Calculated properties

Task: estimate the HSE06+D3 result for C4H3N3 in Pc (ε_[001] = +1.5%, uniaxial).
Answer: calculated minimum direct energy gap 5.650 eV, E(ε) − E(0) 0.357 meV per atom and uniaxial stress (+ tensile, − compressive) 0.739 GPa

Task: estimate the r2SCAN+rVV10 result for BaTiAs2O8 in P-3.
Answer: calculated minimum direct energy gap 3.523 eV